DFT results

rhombohedral VCu3STe3 in R3m, no. 160 by PBEsol => heat of formation -0.31 eV per atom